DFT results

formula  case  method  remark  result
the gas-phase protolysis SiH2Cl2 + CH3CH(CH3)OH → SiH2ClOCH(CH3)2 + HCl  -  transition-state theory with Eckart tunneling on PW6B95-D3(BJ)//ωB97X-D3(BJ)  the same calculation in ωB97M-V missed its lab check on rates  log10(k∞/cm³ molecule⁻¹ s⁻¹) at 100 °C -19.6; log10(k∞/cm³ molecule⁻¹ s⁻¹) at 200 °C -18.7; log10(k∞/cm³ molecule⁻¹ s⁻¹) at 300 °C -18.1; log10(k∞/cm³ molecule⁻¹ s⁻¹) at 400 °C -17.7
gas-phase reaction Pt(CH2CHCH2)2 + CH3OH → Pt(CH2CHCH2)(CH3O) + CH3CHCH2  -  transition-state theory with Eckart tunneling on ωB97M-V//ωB97X-D3(BJ)  this method missed its lab check on rates  log10(k∞/cm³ molecule⁻¹ s⁻¹) at 100 °C -23.3; log10(k∞/cm³ molecule⁻¹ s⁻¹) at 200 °C -21.4; log10(k∞/cm³ molecule⁻¹ s⁻¹) at 300 °C -20.1; log10(k∞/cm³ molecule⁻¹ s⁻¹) at 400 °C -19.1
gas-phase reaction Mo(cyclo[CH2CHCHCHCHCHCH])(CO)2 + Si(NH2)4 → MoH(cyclo[CH2CHCHCHCHCHCH])(NHSi(NH2)3)(CO)2  second reactant: a molecular model of an amino group; surface modeled: silicon nitride  transition-state theory with Eckart tunneling on ωB97M-V//ωB97X-D3(BJ)  not checked against measurements  log10(k∞/cm³ molecule⁻¹ s⁻¹) at 100 °C -19.3; log10(k∞/cm³ molecule⁻¹ s⁻¹) at 200 °C -18.5; log10(k∞/cm³ molecule⁻¹ s⁻¹) at 300 °C -17.9; log10(k∞/cm³ molecule⁻¹ s⁻¹) at 400 °C -17.5
gas-phase abstraction from BBr3 by CH3 to form BBr2 and CH3Br  -  transition-state theory with Eckart tunneling on PW6B95-D3(BJ)//ωB97X-D3(BJ)  -  log10(k∞/cm³ molecule⁻¹ s⁻¹) at 100 °C -26.9; log10(k∞/cm³ molecule⁻¹ s⁻¹) at 200 °C -23.9; log10(k∞/cm³ molecule⁻¹ s⁻¹) at 300 °C -22.0; log10(k∞/cm³ molecule⁻¹ s⁻¹) at 400 °C -20.6
gas-phase oxidative addition WCp2 + NH3 → WH(NH2)Cp2  -  transition-state theory with Eckart tunneling on ωB97M-V//ωB97X-D3(BJ)  this method missed its lab check on rates; needs a change of spin, so may be far slower; may be far slower at low pressure; strong spin-orbit coupling is left out  decadic logarithm of the infinite-pressure rate coefficient in cm³ s⁻¹ molecule⁻¹ for the singlet route at 100 °C -20.0; decadic logarithm of the infinite-pressure rate coefficient in cm³ s⁻¹ molecule⁻¹ for the singlet route at 200 °C -18.8; decadic logarithm of the infinite-pressure rate coefficient in cm³ s⁻¹ molecule⁻¹ for the singlet route at 300 °C -18.0; decadic logarithm of the infinite-pressure rate coefficient in cm³ s⁻¹ molecule⁻¹ for the singlet route at 400 °C -17.3
reaction SiH(CH3)3(g) + SiH4(g) → CH3Si(CH3)2SiH3(g) + H2(g)  -  transition-state theory with Eckart tunneling on PW6B95-D3(BJ)//ωB97X-D3(BJ)  not checked against measurements  log10(k∞/cm³ molecule⁻¹ s⁻¹) at 100 °C -53.2; log10(k∞/cm³ molecule⁻¹ s⁻¹) at 200 °C -44.6; log10(k∞/cm³ molecule⁻¹ s⁻¹) at 300 °C -38.9; log10(k∞/cm³ molecule⁻¹ s⁻¹) at 400 °C -34.9
gas-phase oxidative addition Rh(C2H4)Cp + CH3OH → RhH(C2H4)(CH3O)Cp  -  transition-state theory with Eckart tunneling on ωB97M-V//ωB97X-D3(BJ)  this method missed its lab check on rates; may be far slower at low pressure  log10(k∞/cm³ molecule⁻¹ s⁻¹) at 100 °C -18.5; log10(k∞/cm³ molecule⁻¹ s⁻¹) at 200 °C -17.8; log10(k∞/cm³ molecule⁻¹ s⁻¹) at 300 °C -17.2; log10(k∞/cm³ molecule⁻¹ s⁻¹) at 400 °C -16.8
the gas-phase ligand exchange TaBr5 + SiH3N(CH3)2 → Ta(N(CH3)2)Br4 + SiH3Br  -  transition-state theory with Eckart tunneling on ωB97M-V//ωB97X-D3(BJ)  not checked against measurements  log10(k∞/cm³ molecule⁻¹ s⁻¹) at 100 °C -19.2; log10(k∞/cm³ molecule⁻¹ s⁻¹) at 200 °C -18.6; log10(k∞/cm³ molecule⁻¹ s⁻¹) at 300 °C -18.2; log10(k∞/cm³ molecule⁻¹ s⁻¹) at 400 °C -17.9
the gas-phase reaction HfCp2Cl2 + Si(NH2)4 → Hf(NHSi(NH2)3)CpCl2 + CpH  second reactant: a molecular model of an amino group; surface modeled: silicon nitride  transition-state theory with Eckart tunneling on r²SCAN-D4//ωB97X-D3(BJ)  not checked against measurements; another of the model's groups binds in the highest saddle, which may lie too low  log10(k∞/cm³ molecule⁻¹ s⁻¹) at 100 °C -23.9; log10(k∞/cm³ molecule⁻¹ s⁻¹) at 200 °C -22.4; log10(k∞/cm³ molecule⁻¹ s⁻¹) at 300 °C -21.3; log10(k∞/cm³ molecule⁻¹ s⁻¹) at 400 °C -20.6
the gas-phase reaction Ru(dmbd)(CO)2 + Si(OH)(NH2)3 → RuH(OSi(NH2)3)(dmbd)(CO)2  second reactant: a molecular model of a silanol on nitride; surface modeled: silicon nitride; dmbd: 2,3-dimethylbutadiene  transition-state theory with Eckart tunneling on ωB97M-V//ωB97X-D3(BJ)  not checked against measurements; part of the path wasn't followed, so the barrier may be higher  log10(k∞/cm³ molecule⁻¹ s⁻¹) at 100 °C -26.9; log10(k∞/cm³ molecule⁻¹ s⁻¹) at 200 °C -24.9; log10(k∞/cm³ molecule⁻¹ s⁻¹) at 300 °C -23.4; log10(k∞/cm³ molecule⁻¹ s⁻¹) at 400 °C -22.4
the gas-phase ligand exchange In(CH3)3 + Si2H6 → InH(CH3)2 + CH3SiH2SiH3  -  transition-state theory with Eckart tunneling on PW6B95-D3(BJ)//ωB97X-D3(BJ)  not checked against measurements  log10(k∞/cm³ molecule⁻¹ s⁻¹) at 100 °C -31.2; log10(k∞/cm³ molecule⁻¹ s⁻¹) at 200 °C -27.8; log10(k∞/cm³ molecule⁻¹ s⁻¹) at 300 °C -25.5; log10(k∞/cm³ molecule⁻¹ s⁻¹) at 400 °C -23.9
bimolecular oxidative-addition reaction between W(CO)5(g) and NH3(g) producing WH(NH2)(CO)5(g)  -  transition-state theory with Eckart tunneling on PBE0-D3(BJ)//ωB97X-D3(BJ)  the same calculation in ωB97M-V missed its lab check on rates; may be far slower at low pressure; the pair may be trapped as a complex  log10(k∞/cm³ molecule⁻¹ s⁻¹) at 100 °C -25.0; log10(k∞/cm³ molecule⁻¹ s⁻¹) at 200 °C -22.5; log10(k∞/cm³ molecule⁻¹ s⁻¹) at 300 °C -20.8; log10(k∞/cm³ molecule⁻¹ s⁻¹) at 400 °C -19.5
gas-phase reaction CoCp(CO)2 + Si(NH2)4 → Co(NHSi(NH2)3)(CO)2 + CpH  second reactant: a molecular model of an amino group; surface modeled: silicon nitride  transition-state theory with Eckart tunneling on r²SCAN-D4//ωB97X-D3(BJ)  not checked against measurements; another of the model's groups binds in the highest saddle, which may lie too low; needs a change of spin, so may be far slower  common logarithm of the limiting high-pressure second-order rate constant in cm³/(molecule·s) at 100 °C via the triplet pathway -35.1; common logarithm of the limiting high-pressure second-order rate constant in cm³/(molecule·s) at 200 °C via the triplet pathway -30.7; common logarithm of the limiting high-pressure second-order rate constant in cm³/(molecule·s) at 300 °C via the triplet pathway -27.8; common logarithm of the limiting high-pressure second-order rate constant in cm³/(molecule·s) at 400 °C via the triplet pathway -25.7
the gas-phase oxidative addition Ir(acac)(cod) + HI → IrH(acac)(cod)I  acac: acetylacetonate, cod: 1,5-cyclooctadiene  transition-state theory with Eckart tunneling on PW6B95-D3(BJ)//ωB97X-D3(BJ)  the same calculation in ωB97M-V missed its lab check on rates; overstated, as the saddle lies below the reactants; may be far slower at low pressure  log10(k∞/cm³ molecule⁻¹ s⁻¹) at 100 °C -12.3; log10(k∞/cm³ molecule⁻¹ s⁻¹) at 200 °C -12.7; log10(k∞/cm³ molecule⁻¹ s⁻¹) at 300 °C -13.0; log10(k∞/cm³ molecule⁻¹ s⁻¹) at 400 °C -13.2
gas-phase reaction Hf(CH3)2Cp2 + SiF(OH)(OSiH3)2 → Hf(OSiF(OSiH3)2)(CH3)2Cp + CpH  second reactant: a molecular model of a silanol beside a fluoride; surface modeled: silica  transition-state theory with Eckart tunneling on ωB97M-V//ωB97X-D3(BJ)  not checked against measurements; part of the path wasn't followed, so the barrier may be higher  log10(k∞/cm³ molecule⁻¹ s⁻¹) at 100 °C -25.1; log10(k∞/cm³ molecule⁻¹ s⁻¹) at 200 °C -23.5; log10(k∞/cm³ molecule⁻¹ s⁻¹) at 300 °C -22.4; log10(k∞/cm³ molecule⁻¹ s⁻¹) at 400 °C -21.6
gas-phase ligand-exchange reaction SiBr4 + Si2H6 → SiHBr3 + SiH3SiH2Br  -  transition-state theory with Eckart tunneling on ωB97M-V//ωB97X-D3(BJ)  not checked against measurements  log10(k∞/cm³ molecule⁻¹ s⁻¹) at 100 °C -38.9; log10(k∞/cm³ molecule⁻¹ s⁻¹) at 200 °C -33.6; log10(k∞/cm³ molecule⁻¹ s⁻¹) at 300 °C -30.2; log10(k∞/cm³ molecule⁻¹ s⁻¹) at 400 °C -27.8